Calculated properties

r2SCAN molecular dynamics gives the recoil ejection of Br from the surface of initially clean Al(110) surface with Br at a coverage of 8.9 × 10¹⁴ cm⁻² (kick along the outward normal to the Br atom, which has 1 Br-Al bond to the surface and is outermost, 0.90 nm² cell at 0 K, one trajectory after a recoil of 2.707 eV, the departing fragment being the kicked atoms with any ligands that hung on them, less any that have broken away) a force opposing the fragment's departure at 22.74 fs of 1.60 eV/Å, a force opposing the fragment's departure at 46.12 fs of 1.92 eV/Å, a force opposing the fragment's departure at 81.18 fs of 0.94 eV/Å and a force opposing the fragment's departure at 357.78 fs of 0.61 eV/Å. r2SCAN molecular dynamics predicts that the recoil ejection of HfF from the surface of hydroxylated monoclinic HfO2(001), with 7.6 bridging OH per nm², then modified (OH replaced by F: 0.9 per nm²) (outward-normal kick to the whole HfF group incl. shared ligands, 5 Hf-O and 1 F-Hf bonds to the surface, Hf 1.75 Å below the highest atom, 1.06 nm² cell, 0 K, one trajectory, 17.99 eV recoil, departing fragment = kicked atoms plus ligands that stayed on them, minus any that broke away) (remark: may be off, as the trajectory didn't conserve energy well) has a force opposing the fragment's departure at 136.3 fs of 1.73 eV/Å, a force opposing the fragment's departure at 174.91 fs of -1.44 eV/Å, a force opposing the fragment's departure at 212.19 fs of 1.88 eV/Å, a force opposing the fragment's departure at 255.49 fs of -0.09 eV/Å, a force opposing the fragment's departure at 302.3 fs of -1.19 eV/Å and a force opposing the fragment's departure at 355.9 fs of -0.21 eV/Å. r2SCAN molecular dynamics predicts that the recoil ejection of Si from the surface of HCl-modified H-Si(111) (originally one H on each top Si, 2.6 HCl/nm² added) (kick along the outward normal to the Si atom and not to its ligands, which has 1 Si-Si and 3 Si-Cl bonds to the surface or its ligands and lies 0.82 Å below the highest atom, 1.15 nm² cell at 0 K, one trajectory after a recoil of 4.707 eV, the departing fragment being the kicked atoms with any ligands that hung on them, less any that have broken away) has a force opposing the fragment's departure at 49.21 fs of -0.03 eV/Å. r2SCAN molecular dynamics predicts that the recoil ejection of AlF from the surface of fluorinated α-phase Al₂O₃(0001), 15.3 bridging fluorine atoms per square nanometre (one trajectory at a recoil energy of 7.416 eV, collective outward-normal kick to AlF including bridging ligands, 3 Al-O, 2 Al-F and 1 F-Al surface bonds, Al 0.84 Å below the highest atom, 1.37 nm² cell, 0 K, departing species defined as the kicked atoms and any ligands hanging on them, excluding any that split off) (remark: may be off, as the trajectory didn't conserve energy well) has a force opposing the fragment's departure at 154.67 fs of -3.78 eV/Å. r2SCAN molecular dynamics predicts that the recoil ejection of SiO2 from the surface of Si₀.₅Ge₀.₅(100)-2×1:H (one per dimer atom) + O (1.6 per nm²) (kick along the outward normal to the group SiO2 as a whole with ligands that it shared with its neighbours, which has 1 Si-Si, 1 Si-Ge and 2 O-Si bonds to the surface and whose Si lies 2.70 Å below the highest atom, 1.22 nm² cell at 0 K, one trajectory after a recoil of 13.35 eV, the departing fragment being the kicked atoms with any ligands that hung on them, less any that have broken away) has a force opposing the fragment's departure at 8.24 fs of 6.61 eV/Å, a force opposing the fragment's departure at 17.07 fs of 6.48 eV/Å, a force opposing the fragment's departure at 28.91 fs of 4.40 eV/Å, a force opposing the fragment's departure at 42.41 fs of 2.84 eV/Å, a force opposing the fragment's departure at 58.91 fs of 0.73 eV/Å and a force opposing the fragment's departure at 78.41 fs of 2.00 eV/Å. r2SCAN molecular dynamics predicts that the recoil ejection of WO from the surface of initially clean W(110) surface with O at a coverage of 1.2 × 10¹⁴ cm⁻² (WO incl. shared ligands, outward surface-normal recoil of 11.56 eV (one trajectory), 10 W-W and 2 O-W surface bonds, W 1.16 Å below the top atom, 0.85 nm² cell, 0 K, fragment: kicked atoms plus attached ligands, detached ones removed) has a force opposing the fragment's departure at 192.46 fs of 2.19 eV/Å, a force opposing the fragment's departure at 267.45 fs of 2.57 eV/Å and a force opposing the fragment's departure at 366.45 fs of 1.86 eV/Å. r2SCAN molecular dynamics gives the recoil ejection of Si(OH)2 from the surface of originally bare, Si–O–Si-bridged α-quartz SiO₂(0001) to which HF has been added at 4.9 per nm² (Si(OH)₂ given 19.47 eV along the outward surface normal as one unit, bound by 2 Si-O bonds, Si 1.32 Å beneath the top atom, 1.44 nm² cell, T = 0 K, one MD run, leaving fragment counted as the kicked atoms and any ligands that stayed on them, without those that detached) a force opposing the fragment's departure at 6.94 fs of 8.11 eV/Å, a force opposing the fragment's departure at 14.11 fs of 8.80 eV/Å, a force opposing the fragment's departure at 23.1 fs of 8.33 eV/Å, a force opposing the fragment's departure at 34.56 fs of 7.78 eV/Å, a force opposing the fragment's departure at 54.28 fs of 1.40 eV/Å and a force opposing the fragment's departure at 81.61 fs of 1.17 eV/Å. r2SCAN molecular dynamics gives the recoil ejection of CuH from the surface of initially clean Cu(111) surface with H at a coverage of 13.7 × 10¹⁴ cm⁻² (5.716 eV outward recoil normal to the surface applied to all of CuH including shared ligands, one trajectory, 9 Cu-Cu, 2 Cu-H, 2 H-Cu bonds to the surface, Cu 0.79 Å below the highest atom, A = 0.66 nm², T = 0 K, fragment tracked as kicked atoms plus retained ligands, lost pieces excluded) a force opposing the fragment's departure at 132.57 fs of 0.50 eV/Å and a force opposing the fragment's departure at 180.97 fs of 0.17 eV/Å.